1. bilayer of GaSe-type Ga2SSe (S-Ga-Ga-Se from the bottom) on SnS2 midway between AbC AccA and AbC BaaB stacking, bottom-up stacking notation, uppercase anions, strained into a commensurate 1×1 cell: DFT-LDA (remark: not checked against measurements) energy relative to AbC AccA stacking 17.60 meV per unit cell, perpendicular distance between facing atomic planes of neighbouring layers 3.055 Å, electrostatic potential jump from the vacuum below to the vacuum above 263.9 mV
2. single GaSe-type InS layer on a single SnSe2 layer in antiparallel orientation and AbC BaaB registry, bottom-up stacking notation, uppercase anions, strained into a commensurate 1×1 cell: optB86b-vdW (remark: not checked against measurements; sensitive to the choice of valence shells) energy relative to AbC AccA stacking 3.52 meV per unit cell, perpendicular distance between facing atomic planes of neighbouring layers 2.996 Å